With PBEsol, we obtain for BaMnRhAsP (C2221) a density of states within about 0.4 eV of the Fermi energy of 0.643 states/eV per atom and a BaMnRhP₂–BaMnRhAs₂ mixing energy (I4̄m2 endmembers as reference) of 7.414 meV atom⁻¹.
With r2SCAN, we obtain for Sc₄Ni₂GaGe₄(110) (C2/m) (t_film = 11.4 Å) a work function Φ of 3.4 eV.
Calculations on Ta₅VMo₄(110) (P4/mmm) (t_film = 6.8 Å) with r2SCAN+SOC (remark: doubtful: it includes the strain energy of another functional's geometry) yield a surface energy σ of 2.9 J/m².
With PET-OMAD-S (machine-learned potential), we obtain for α-Nb₂C(010) (Pnma) (t_film = 7.7 Å) a surface energy σ of 3.1 J/m².
With PBEsol, we obtain for an antimony atom occupying a selenium lattice site in Cu₂InSeS₂ (Cc) (1 out of 6) a density of states within about 0.4 eV of the Fermi energy of 0.422 states/eV per atom.
Calculations on a neutral tellurium vacancy defect (6-fold site) in ordered BiSbS₁.₅Te₁.₅ (C2/m) (supercell size: 30 atoms) with LDA yield a calculated HOMO-LUMO energy gap ΔEHL of 0.000 eV.
With LDA, we obtain for a nitrogen atom occupying an oxygen lattice site (site 2 of 3) in ZrMoO₅ (C2/c) (dopant: N, 10%) a net spin magnetic moment per cell of 1 μ_B and a highest spin magnetic moment among all atomic sites of 0.495 μ_B.
Calculations on a neutral Ga vacancy in BaSrPd2Ga2 (P-3m1) (24-atom cell, from the pure elements) with PBEsol yield an E_form of 1.2 eV.
Calculations on ordered LaPtSb₀.₅P₀.₅(112̄0) (P3m1) (t_film = 4.4 Å) with r2SCAN yield a mean nearest-neighbour (NN) spacing of 2.634 Å, a slab thickness between the outermost nuclei of 3.686 Å and a shortest interatomic distance d_min of 2.439 Å.
With WC, we obtain for Mg₂IrZn₂(110) (C2/c) (t_film = 8.5 Å) a work function Φ of 3.7 eV.
Calculations on the (001) surface of Hf2Ti2N3 (C2/m) (5.1 Å film) with PBEsol+DMFT yield a largest lasting magnetic moment of any d shell in the paramagnetic regime of 0.214 μ_B, a largest instantaneous d-shell magnetic moment of 1.492 μ_B and a ratio of the quasiparticle effective mass to the band mass of 1.169.
With rVV10, we obtain for a neutral tantalum vacancy defect (site 1 of 2) in Ta₃RuSe₈ (Cm) (pure-element reservoirs, 24-atom supercell) (remark: doubtful: it relaxed to a cell whose proportions differ from the given one's by over 8%) an E_form of 4.2 eV.
With r2SCAN, we obtain for the (101) surface of ScCr2Ga4 (I4/mmm) (7.8 Å film) (remark: doubtful) a mean nearest-neighbour (NN) spacing of 2.529 Å, a slab thickness between the outermost nuclei of 6.735 Å and a shortest interatomic distance d_min of 2.446 Å.
Calculations on TiNi₂CuAl₂(010) (Amm2) (t_film = 8.5 Å) with HSE06 (remark: doubtful: it includes the strain energy of another functional's geometry) yield a surface energy σ of 1.5 J/m².
With HSE06, we obtain for PdNiF₆(112̄0) (R3̄) (t_film = 12.3 Å) an EA of 7.2 eV.
Calculations on Sc₅S₂(001) (C2/c) (t_film = 9.3 Å) with HSE12s yield a density of states within about 0.2 eV of the Fermi energy of 0.915 states/eV per atom.